First-principles data

- Li (metallic lithium), (0001) film, about 15 Å thick, with Mg for the outermost Li: PBEsol nearest-neighbor distance averaged over all atoms 3.057 Å, separation of the outermost nuclei along the surface normal 12.59 Å, substituent–host nearest-neighbor distance in the film 3.081 Å
- Ga₃NPAs (Imm2), (010) surface plane, 5.5 Å film: HSE06 nearest-neighbor distance averaged over all atoms 2.152 Å, slab thickness d between the centres of the outermost atoms 4.453 Å, closest atom–atom distance 1.941 Å
- RuIr₃ (P4/mmm), (110) surface plane, 7.6 Å film: r2SCAN nearest-neighbor distance averaged over all atoms 2.594 Å, slab thickness d between the centres of the outermost atoms 5.592 Å, closest atom–atom distance 2.563 Å
- Cd₅S₃Se₂ (Immm), (100) surface plane, 3.9 Å film: r2SCAN nearest-neighbor distance averaged over all atoms 2.513 Å, slab thickness d between the centres of the outermost atoms 5.789 Å, closest atom–atom distance 2.478 Å
- InGaSe₃ (Cc), (010) surface plane, 11.9 Å film: HSE06 nearest-neighbor distance averaged over all atoms 2.424 Å, slab thickness d between the centres of the outermost atoms 10.66 Å, closest atom–atom distance 2.332 Å
- Hf₂SnS₅Se (Cm), sheet, 1 layer: r²SCAN+D3(BJ) nearest-neighbor distance averaged over all atoms 2.549 Å, separation of the outermost nuclei along the surface normal 3.212 Å, unit cell dimension a 3.663 Å, cell length b 19.12 Å
- Al₅P₂As₃ (C2), (100) surface plane, 17.7 Å film: HSE06 nearest-neighbor distance averaged over all atoms 2.360 Å, slab thickness d between the centres of the outermost atoms 17.20 Å, closest atom–atom distance 2.198 Å
- SrCu (R-3m), (11-20) surface plane, 4.3 Å film: r2SCAN nearest-neighbor distance averaged over all atoms 2.688 Å, slab thickness d between the centres of the outermost atoms 2.014 Å, closest atom–atom distance 2.355 Å
- Sr₂ZnPAs (Cmc2₁), (110) surface plane, 8.2 Å film: HSE06 nearest-neighbor distance averaged over all atoms 2.594 Å, slab thickness d between the centres of the outermost atoms 8.450 Å, closest atom–atom distance 2.291 Å
- Fe₂Pd₆Ag, (001) film, about 8 Å thick (on the ordered crystal's own axes), with Co for the outermost Fe: PBEsol nearest-neighbor distance averaged over all atoms 2.509 Å, separation of the outermost nuclei along the surface normal 6.222 Å, substituent–host nearest-neighbor distance in the film 2.422 Å
- Zn₃S₂Se (P31m), (10-10) surface plane, 17.3 Å film: HSE06 nearest-neighbor distance averaged over all atoms 2.342 Å, slab thickness d between the centres of the outermost atoms 16.10 Å, closest atom–atom distance 2.258 Å
- In₂Al₃P₂As₃ (Imm2), (100) surface plane, 4.1 Å film: HSE06 nearest-neighbor distance averaged over all atoms 2.396 Å, slab thickness d between the centres of the outermost atoms 3.160 Å, closest atom–atom distance 2.278 Å
- BeAg₂SnTe₄ (I-42m), (100) surface plane, 15.1 Å film: r2SCAN nearest-neighbor distance averaged over all atoms 2.604 Å, slab thickness d between the centres of the outermost atoms 15.14 Å, closest atom–atom distance 2.461 Å
- Ta₅Rh (P4/mmm), (110) surface plane, 6.9 Å film: r2SCAN nearest-neighbor distance averaged over all atoms 2.733 Å, slab thickness d between the centres of the outermost atoms 4.574 Å, closest atom–atom distance 2.596 Å
- BaPtPdIn2 (P4/nmm), (100) surface, 7.1 Å film: r2SCAN nearest-neighbor distance averaged over all atoms 2.798 Å, slab thickness d between the centres of the outermost atoms 5.243 Å, closest atom–atom distance 2.606 Å
- Ca₂PtAu (P2₁/m), (010) surface plane, 8.8 Å film: r2SCAN nearest-neighbor distance averaged over all atoms 2.852 Å, slab thickness d between the centres of the outermost atoms 6.587 Å, closest atom–atom distance 2.781 Å
- Hf₂VSnSe₈ (P2/m), sheet, 2 layers: r²SCAN+D3(BJ) (remark: not the ground state) nearest-neighbor distance averaged over all atoms 2.565 Å, separation of the outermost nuclei along the surface normal 9.474 Å, mean spacing of neighbouring layers 6.149 Å
- Ca₅Mg (P-6m2), (11-20) surface plane, 7.6 Å film: r2SCAN nearest-neighbor distance averaged over all atoms 3.565 Å, slab thickness d between the centres of the outermost atoms 5.945 Å, closest atom–atom distance 3.020 Å
- Ca₂Ni₂Ge (C2/c), (100) surface plane, 8.9 Å film: r2SCAN nearest-neighbor distance averaged over all atoms 2.520 Å, slab thickness d between the centres of the outermost atoms 7.655 Å, closest atom–atom distance 2.301 Å
- Zr4CrZn3 (P4/mmm), (110) surface, 6.9 Å film: PBEsol nearest-neighbor distance averaged over all atoms 2.760 Å, slab thickness d between the centres of the outermost atoms 4.714 Å, closest atom–atom distance 2.630 Å
- MgAg₃ZnGa (P2₁/m), (100) surface plane, 22.2 Å film: r2SCAN nearest-neighbor distance averaged over all atoms 2.743 Å, slab thickness d between the centres of the outermost atoms 21.13 Å, closest atom–atom distance 2.709 Å
- CoPd₂Ni₄ (R3m), (11-20) surface plane, 3.9 Å film: PBEsol nearest-neighbor distance averaged over all atoms 2.375 Å, slab thickness d between the centres of the outermost atoms 2.744 Å, closest atom–atom distance 2.206 Å
- Au₃Cu₃Ga (P6₃/m), (10-10) surface plane, 12.5 Å film: r2SCAN nearest-neighbor distance averaged over all atoms 2.535 Å, slab thickness d between the centres of the outermost atoms 11.53 Å, closest atom–atom distance 2.438 Å
- MgScGa (Pnma), (010) surface, 8.7 Å film: r2SCAN nearest-neighbor distance averaged over all atoms 2.744 Å, slab thickness d between the centres of the outermost atoms 7.122 Å, closest atom–atom distance 2.620 Å
- VMoN2 (P-6m2), (11-20) surface, 7.0 Å film: r2SCAN nearest-neighbor distance averaged over all atoms 2.025 Å, slab thickness d between the centres of the outermost atoms 5.440 Å, closest atom–atom distance 1.926 Å
- Pd₄Au₃ (Immm), (010) surface plane, 5.9 Å film: r2SCAN nearest-neighbor distance averaged over all atoms 2.801 Å, slab thickness d between the centres of the outermost atoms 3.988 Å, closest atom–atom distance 2.776 Å
- Y₂AuZn (Fm-3m), (110) surface plane, 10.0 Å film: r2SCAN nearest-neighbor distance averaged over all atoms 2.949 Å, slab thickness d between the centres of the outermost atoms 7.706 Å, closest atom–atom distance 2.904 Å
- Ag₃Cu (P4/mmm), (110) surface plane, 8.0 Å film: r2SCAN nearest-neighbor distance averaged over all atoms 2.672 Å, slab thickness d between the centres of the outermost atoms 6.155 Å, closest atom–atom distance 2.558 Å
- InGa₃AlP₅ (Cm), (010) surface plane, 3.9 Å film: HSE06 nearest-neighbor distance averaged over all atoms 2.310 Å, slab thickness d between the centres of the outermost atoms 2.642 Å, closest atom–atom distance 2.284 Å
- TiRh (Cmcm), (010) surface plane, 9.3 Å film: r2SCAN nearest-neighbor distance averaged over all atoms 2.565 Å, slab thickness d between the centres of the outermost atoms 6.985 Å, closest atom–atom distance 2.504 Å
- YbHg₂, (11-20) film, about 10 Å thick, with Ag for the outermost Hg: PBEsol nearest-neighbor distance averaged over all atoms 2.896 Å, separation of the outermost nuclei along the surface normal 7.218 Å, substituent–host nearest-neighbor distance in the film 2.770 Å
- VTaC₂, (100) film, about 13 Å thick, with Cr for the outermost V: PBEsol nearest-neighbor distance averaged over all atoms 2.062 Å, separation of the outermost nuclei along the surface normal 10.90 Å, substituent–host nearest-neighbor distance in the film 1.887 Å